When conversion of surface-bound cyclo[CCCH<sub>2</sub>CH<sub>2</sub>CCH(O)CH<sub>2</sub>CH<sub>2</sub>] to cyclo[CCCH<sub>2</sub>CH<sub>2</sub>CH(O)CCHCH<sub>2</sub>] by O adatoms, with OH* as co-product, on Ir(211) is calculated with optB88-vdW//rev-vdW-DF2 (remark: not checked against measurements), the reaction energy E<sub>rxn</sub>, non-interacting separate adsorbates is -0.27 eV.
When the reaction Hf(NMe2)4 → Hf(NMe2)3* + NMe2* (Hf(NMe2)4 = tetrakis(dimethylamido)hafnium) at a full inhibitor layer of ethanol (bound by EtOH → C2H5O* + ½ H2; 6.7 per nm²) on bare W(110) (1.48 nm² cell) is calculated with r2SCAN+rVV10 (remark: not checked against measurements; a product has no bond to the surface, and might desorb; the inhibitors move aside, over an unknown barrier), the reaction energy with the products still adsorbed, referenced to the separated reactants is 2.04 eV.
We ran RPBE//rev-vdW-DF2 on the dissociation of adsorbed RuOF3 into adsorbed RuF3 and O on Ru(0001) (remark: this method puts whole depositions too far uphill) and found that its reaction energy E<sub>rxn</sub>, non-interacting separate adsorbates is -0.72 eV.
When the reaction MoOCl4 → MoCl4* + O* on clean Mo(110) surface (1.12 nm² surface unit cell) is calculated with rev-vdW-DF2//r2SCAN+rVV10 (remark: not checked against measurements), the ΔE<sub>r</sub> for forming the adsorbed products from the non-interacting reactants, with the surface annealed is -7.28 eV.
We ran RPBE//rev-vdW-DF2 on the reaction Ta(NH2)(Cp)* → Ta(Cp)* + NH2* on N-terminated ε-TaN(10-11) (remark: this method puts whole depositions too far uphill) and found that its reaction energy E<sub>rxn</sub>, non-interacting separate adsorbates is -0.57 eV.
We ran ωB97M-V//r2SCAN+rVV10 on the reaction H* + H* → H2(g) (recombinative desorption) at two bonded surface atoms (Al-H and N-H) on otherwise clean GaN(10-10) (1.32 nm² cell) (remark: not checked against measurements) and found that its overall reaction energy, products separated is 1.79 eV, its energy of reaction to the adsorbed products (desorption not included) is 1.53 eV and its energy cost of desorbing the gaseous product from the surface is 0.26 eV.
We ran r2SCAN+rVV10 on the reaction SiMe3(NMe2) → SiMe3* + NMe2* (opening one of the surface's Si-O bonds; SiMe3(NMe2) = (dimethylamino)trimethylsilane) on alpha-cristobalite SiO<sub>2</sub>(101) with 4.9 surface Si-H sites/nm² (1.63 nm² surface unit cell) (remark: not checked against measurements) and found that its reaction energy with the products still adsorbed, referenced to the separated reactants is 0.80 eV.
We ran r2SCAN+rVV10//rev-vdW-DF2 on the reaction Al(CH3)3Br* + ScBr2* → Al(CH3)2Br* + Sc(CH3)Br2* on Al/Sc-terminated Al3Sc(111) (remark: this method puts whole depositions too far uphill; an adsorbate has partly split) and found that its reaction energy E<sub>rxn</sub>, non-interacting separate adsorbates is -0.67 eV.
When the surface reaction cyclo[C(CH<sub>2</sub>)CHCHCHCH](ads) → cyclo[C(CH)CHCHCHCH](ads) + H(ads) on Rh(211) is calculated with r2SCAN+rVV10//rev-vdW-DF2 (remark: not checked against measurements; the slab's lower magnetic state isn't used), the reaction energy E<sub>rxn</sub>, non-interacting separate adsorbates is 0.23 eV.
We ran RPBE//rev-vdW-DF2 on the surface step Mo(CH<sub>3</sub>NCH<sub>2</sub>)(ads) → Mo(ads) + CH<sub>3</sub>NCH<sub>2</sub>(ads) on tetragonal-phase MoSi<sub>2</sub>(112) with Si termination (remark: this method puts whole depositions too far uphill) and found that its reaction energy E<sub>rxn</sub>, non-interacting separate adsorbates is 0.79 eV.
When AlH<sub>3</sub>F* dissociation to AlH<sub>3</sub>* + F* on the (110) face of the γ phase of TiAl, Al-terminated is calculated with rev-vdW-DF2 (remark: this method puts whole depositions too far uphill; a bond is so stretched that an adsorbate may be little more than its pieces), the reaction energy E<sub>rxn</sub>, non-interacting separate adsorbates is 0.73 eV.
We ran optB88-vdW//rev-vdW-DF2 on cyclo[C(CHC)CHCHCHCH](ads) → CHCHCHCHCCHC(ads) on Ni(111) (remark: not checked against measurements) and found that its reaction energy E<sub>rxn</sub>, non-interacting separate adsorbates is 0.67 eV.
When the reaction Si-C + HF → Si-F + H-C of one molecule with one Si-C bond in OSG network (SiCOH) of composition Si<sub>32</sub>C<sub>16</sub>O<sub>48</sub>H<sub>32</sub> whose bridging units are 25% CH<sub>2</sub> (a single 1.86 Å bond, picked for its low TS energy, between the attacked Si (bound to 2 O, 2 C) and the leaving C (bound to 2 H, 2 Si, angles to the bond 105°, 106°, 126°)) is calculated with rev-vdW-DF2 on r2SCAN+rVV10 geometries (remark: the same calculation in r2SCAN+rVV10 missed its lab check on reaction energies; the glass is a bond-switching model), the Δ<sub>r</sub>E relative to the infinitely separated molecule and glass, negative if exoergic is -1.24 eV.
When CH<sub>3</sub>C(O)N(ads) → CH<sub>2</sub>C(O)N(ads) + H(ads) on the Cu(111) surface is calculated with optB88-vdW//rev-vdW-DF2 (remark: not checked against measurements), the reaction energy E<sub>rxn</sub>, non-interacting separate adsorbates is 1.37 eV.
When the reaction AlH(dmap)* → AlH* + dmap* on Al/Ni-terminated NiAl(110) (dmap: 1-dimethylamino-2-propoxide) is calculated with RPBE//rev-vdW-DF2 (remark: this method puts whole depositions too far uphill), the reaction energy E<sub>rxn</sub>, non-interacting separate adsorbates is 1.15 eV.
We ran rev-vdW-DF2//r2SCAN+rVV10 on the reaction O-H* + HfCp2Me2 → O-Hf(C5H5)2Me* + CH4 (HfCp2Me2 = bis(cyclopentadienyl)dimethylhafnium) at a full inhibitor layer of butanethiol (bound by BuSH + OH* → C4H9S* + H2O; 3.3 per nm²) on amorphous HfO<sub>2</sub> with 6.7 OH/nm² (1.19 nm² surface unit cell) (remark: not checked against measurements; a surface atom is drawn up, over an unknown barrier; one patch of a glass that a learned potential made; the separated products may be too high) and found that its reaction energy from the separated reactants to the separated products is -0.63 eV.